Simulation summary

| compound | symmetry | case | method | calculated band gap [eV] |
|---|---|---|---|---|
| ScSbS2 | P1 | - | r2SCANh | 1.41 |
| Sc4SiSe3 | I4/mmm | +2% axial strain in the [100] direction | HSE06 hybrid DFT | 0.00 |